PBEsol+D3(BJ) run on KAuSeO6 (P312), P = 12 GPa finished: calculated band gap E_g = 1.42 eV